Computed values

| Formula | Space group | System | Theory | Remark | Formation energy [eV] |
|---|---|---|---|---|---|
| rhombohedral La6SnO12 | R-3 | neutral interstitial La (La_i), vs. pure elements, 38 atoms/cell | r2SCAN meta-GGA | - | -8.4 |
| tetragonal ScCo2NiC | P4/mmm | neutral Co on the Ni site (Co_Ni), vs. pure elements, 30 atoms/cell | r2SCAN+rVV10 | - | 0.2 |
| trigonal Ta3Nb2C2N3 | P3m1 | neutral N monovacancy (V_N) (next to 6 Ta), vs. pure elements, 40 atoms/cell | TM | doubtful: it includes the strain energy of another functional's geometry | 3.6 |
| hexagonal MgScAu2Si2 | P-6m2 | neutral Si monovacancy (V_Si), vs. pure elements, 24 atoms/cell | N12 | - | 2.1 |
| trigonal Cr3HfTi2N6 | P3m1 | neutral N monovacancy (V_N) (site 4 of 6), vs. pure elements, 48 atoms/cell | BEEF-vdW | doubtful: it includes the strain energy of another functional's geometry | 1.9 |
| tetragonal Sr2CoAuN | P4/mmm | neutral Au on the Sr site (Au_Sr), vs. pure elements, 30 atoms/cell | DFT (PBEsol) | - | 2.5 |
| Sn2HfF8 | - | neutral F monovacancy (V_F) (site 3 of 3) in a sheet, vs. pure elements, 33 atoms/cell | vdW-DF-C09 | doubtful: it includes the strain energy of another functional's geometry | 5.0 |
| In4Ga3AlSe8 | P-42m | neutral Al-on-In antisite, 32-atom cell, from the pure elements | MS-PBEl | doubtful: it includes the strain energy of another functional's geometry | 0.5 |
| rhombohedral Ru3PtAl4 | R-3m | neutral Al on the Ru site (Al_Ru) (8-fold site), vs. pure elements, 32 atoms/cell | HSE06 hybrid DFT | doubtful: it includes the strain energy of another functional's geometry | 1.1 |
| trigonal TiMn2O6 | P-31m | neutral O monovacancy (V_O), vs. pure elements, 27 atoms/cell | HSE06 hybrid DFT | not the ground state; doubtful: it includes the strain energy of another functional's geometry | 1.9 |
| monoclinic YSc3In3N7 | Cm | neutral Y on the Sc site (Y_Sc) (site 2 of 3), vs. pure elements, 42 atoms/cell | SevenNet-l3i5 (machine-learned potential) | - | 0.4 |
| orthorhombic YHf2N3 | Immm | neutral Hf on the Y site (Hf_Y), vs. pure elements, 30 atoms/cell | BEEF-vdW | doubtful: it includes the strain energy of another functional's geometry | 0.2 |
| tetragonal BaBe2N2 | I4/mcm | neutral interstitial Be (Be_i), vs. pure elements, 30 atoms/cell | SevenNet-0+D3(BJ) (machine-learned potential) | - | 2.2 |
| triclinic ordered GaTe0.375Se0.125S0.5 | P1 | neutral interstitial Te (Te_i), vs. pure elements, 32 atoms/cell | PET-OMat-S+D3(BJ) (machine-learned potential) | - | 1.9 |
| monoclinic ordered AlP0.375As0.5Sb0.125 | Pm | neutral As monovacancy (V_As) (site 3 of 4), vs. pure elements, 64 atoms/cell | HSE06 hybrid DFT | - | 4.3 |
| orthorhombic ordered HfZr0.5Ti0.5N | Amm2 | neutral Hf on the Zr site (Hf_Zr), vs. pure elements, 24 atoms/cell | HSE06 hybrid DFT | doubtful: it includes the strain energy of another functional's geometry | 0.1 |
| CsAgO | I4/mmm | neutral Cu interstitial, 36-atom cell, from the pure elements | r2SCAN+rVV10 | doubtful: it includes the strain energy of another functional's geometry | 1.0 |
| trigonal B6PAs3Sb2 | P3m1 | neutral interstitial O atom (O_i), vs. pure elements, 48 atoms/cell | SevenNet-0 (machine-learned potential) | - | -2.2 |
| monoclinic Ge2BiSb3Te8 | Cm | neutral Te monovacancy (V_Te) (site 4 of 8), vs. pure elements, 42 atoms/cell | DFT-LDA | doubtful: it includes the strain energy of another functional's geometry | 1.9 |
| tetragonal HfTi2C3 | I4/mmm | neutral Hf monovacancy (V_Hf), vs. pure elements, 30 atoms/cell | DFT (PBEsol) | - | 9.3 |
| orthorhombic Sc3CAs | Cmcm | neutral interstitial As (As_i), vs. pure elements, 30 atoms/cell | rMS-RPBEl | doubtful: it includes the strain energy of another functional's geometry | 1.8 |
| tetragonal Sc2In3 | P4/m | neutral In on the Sc site (In_Sc), Sc-rich environment, 30 atoms per supercell | r2SCAN+SOC | doubtful: it includes the strain energy of another functional's geometry | 2.3 |
| Sn4S6SeTe | Cm | neutral Se-on-S antisite (site 1 of 4), 24-atom cell, from the pure elements | r2SCAN meta-GGA | - | 0.1 |
| monoclinic InSeS | P21/c | neutral interstitial O atom (O_i), vs. pure elements, 24 atoms/cell | HSE06 hybrid DFT | doubtful: it includes the strain energy of another functional's geometry | -0.5 |
| trigonal Ti5TaAl2C4 | P-3m1 | neutral Ti monovacancy (V_Ti) (site 1 of 3), vs. pure elements, 48 atoms/cell | r2SCAN+SOC | doubtful: it includes the strain energy of another functional's geometry | 5.1 |
| orthorhombic ordered In0.5Ga0.5P0.25As0.75 | Fmm2 | neutral As on the P site (As_P), vs. pure elements, 32 atoms/cell | r2SCAN+D4 | doubtful: it includes the strain energy of another functional's geometry | 0.0 |
| tetragonal ordered In0.75Ga0.25Sb | P-4m2 | neutral interstitial Sb (Sb_i), vs. pure elements, 32 atoms/cell | optB86b-vdW | doubtful: it includes the strain energy of another functional's geometry | 1.8 |
| monoclinic Hf2Ti3VN6 | Pm | neutral Hf on the Ti site (Hf_Ti) (site 2 of 3), vs. pure elements, 24 atoms/cell | DFT (PBEsol) | doubtful: it relaxed to a cell whose proportions differ from the given one's by over 8% | 0.2 |
| tetragonal Sc2CuGa2 | P4/mbm | neutral Ga on the Cu site (Ga_Cu), vs. pure elements, 30 atoms/cell | HSE06 hybrid DFT | doubtful: it includes the strain energy of another functional's geometry | -0.8 |
| orthorhombic Y3Ru2Al9 | Immm | neutral Al monovacancy (V_Al) (8-fold site), vs. pure elements, 28 atoms/cell | PET-OMat-S (machine-learned potential) | - | 1.9 |
| tetragonal CdO | I4/m | neutral Cd monovacancy (V_Cd), Cd-rich environment, 24 atoms per supercell | optB86b-vdW | doubtful: it includes the strain energy of another functional's geometry | 4.7 |
| monoclinic Sn3Si3CGe5 | Cm | neutral Sn monovacancy (V_Sn) (next to 1 C), vs. pure elements, 36 atoms/cell | PET-OMat-S (machine-learned potential) | - | 2.0 |